Computed values

pristine tungsten (110) substrate, Cl atom (bonded to 3 W of the surface) of adsorbed atomic Cl, adsorbed at an areal density of 0.88/nm²
functional: RPBE ΔSCF on r2SCAN+rVV10 geometries
remark: its lab check passed, but had no case like this
BE(Cl 2p3/2) relative to the Fermi edge with single-line experimental calibration: 199.64 eV

clean RuAl(110) surface, Cl atom (bonded to Al and 2 Ru of the surface) of reacted MoOCl4 (split into Cl3MoO (on Al and Ru) and Cl (on Al and Ru)), adsorbed at an areal density of 1.00/nm²
functional: r2SCAN ΔSCF on r2SCAN+rVV10 geometries
remark: its lab check passed, but had no case like this; other products may be lower
BE(Cl 2p3/2) relative to the Fermi edge with single-line experimental calibration: 198.69 eV

pristine copper (111) substrate, Cl atom (in ClSn; bonded to Sn, and to 2 Cu of the surface) of reacted SnCl4 (split into Cl2Sn (on Cu) and 2 × Cl (on Cu)), adsorbed at an areal density of 1.14/nm²
functional: RPBE ΔSCF on r2SCAN+rVV10 geometries
remark: its lab check passed, but had no case like this; other products may be lower
BE(Cl 2p3/2) relative to the Fermi edge with single-line experimental calibration: 198.33 eV

amorphous HfO2 surface with OH at an areal density of 6.7 nm⁻², Cl atom (bonded to Al; accepting an H bond from O; one of 2 alike) of intact adsorbed AlCl3, adsorbed at an areal density of 0.84/nm²
functional: PBEsol ΔSCF on r2SCAN+rVV10 geometries
remark: its lab check passed, but had no case like this; one small patch, and a learned potential made the glass; a bond of the surface opens
binding energy Eb of the chlorine 2p3/2 level with respect to the vacuum level of the surface without adsorbates (calibrated to one measured line): 204.12 eV